DFT results

At the r2SCAN level, LiMgZnGa [F-43m] shows a density ρ of 4.40 g/cm³, a cohesive energy of 2.08 eV atom⁻¹ and a density of states at the Fermi level of 0.174 per eV per atom. At the vdW-DF-cx level, Sn3SeS2 [P21/m] shows a density ρ of 5.67 g/cm³ and an energy above the convex hull of competing phases of 9 meV/atom.